formula; system; method; Cl-H distance at its nearest contact with the surface (before the kick) [Å]; Bader charge of the kicked Cl (before the kick) [e]
hydroxylated monoclinic HfO2(001), with 7.6 bridging OH per nm², then modified (added HCl: 5.7 per nm²); recoil ejection of Cl from the surface, kick along the outward normal to the Cl atom, which has no covalent bonds to the surface and is outermost, 1.06 nm² cell at 0 K; r2SCAN meta-GGA; 1.91; -0.73